| crystal | symmetry | method | result |
|---|---|---|---|
| 12R-Ba4Mn3NbO12 | - | DFT-r2SCAN | maximum atomic magnetic moment μ_max 2.28 Bohr magnetons |
| Ba2HgAs2 | Ibam | r2SCAN+rVV10 | enthalpy of formation -1.04 eV per atom |